Calculated properties

PBEsol run on C4Ta2WZr in Cmmm (remark: without LO-TO splitting) finished: maximum zone-center phonon frequency (no LO-TO splitting) = 686 1/cm
rVV10 run on H4S3SeSr2 in Cm, -3% strain along [001], no Poisson relaxation (remark: without LO-TO splitting) finished: maximum zone-center phonon frequency (no LO-TO splitting) = 2576 1/cm
PBEsol run on PtS in P42/mmc, -0.5% [100] uniaxial strain (remark: without LO-TO splitting) finished: maximum zone-center phonon frequency (no LO-TO splitting) = 478 1/cm
EAM (force field) run on AgCo2Ni3 in P4/mmm, (001) biaxial strain, ε = -0.75% (remark: without LO-TO splitting) finished: maximum zone-center phonon frequency (no LO-TO splitting) = 298 1/cm
HSE06 run on Al3CoTi2 in R-3m, at the lattice parameters of Ti2AgAl3 (remark: without LO-TO splitting) finished: maximum zone-center phonon frequency (no LO-TO splitting) = 472 1/cm
rVV10 run on Mo2S8TaV in Pmm2, applied [010]–[100] shear of +3% (remark: without LO-TO splitting) finished: maximum zone-center phonon frequency (no LO-TO splitting) = 404 1/cm
r²SCAN+D3(BJ) run on MoS3TaTe in P3m1 (remark: without LO-TO splitting) finished: maximum zone-center phonon frequency (no LO-TO splitting) = 444 1/cm
GAM run on AgPd2Sb in Fm-3m (remark: without LO-TO splitting) finished: maximum zone-center phonon frequency (no LO-TO splitting) = 171 1/cm